DFT results

Q: What does SevenNet-l3i5 (machine-learned potential) give for Hf2ZrTiO8 [I-4]?
A: The ΔE_f is -3.3 eV/atom.

Task: estimate the LDA result for Ge4SSe2Te [Pm] (remark: doubtful: it includes the strain energy of another functional's geometry).
Answer: ΔE_f -0.2 eV/atom

Task: estimate the WC result for BaSrHf2O6 [Fm-3m] (remark: doubtful: it includes the strain energy of another functional's geometry).
Answer: ΔE_f -3.6 eV/atom

Experiment gives GaP (cubic, F-43m) a formation enthalpy of -102.5 kJ/mol (298 K).
Q: What does MACE-MPA-0 (machine-learned potential) give for wurtzite GaP?
A: The ΔE_f is -0.4 eV/atom.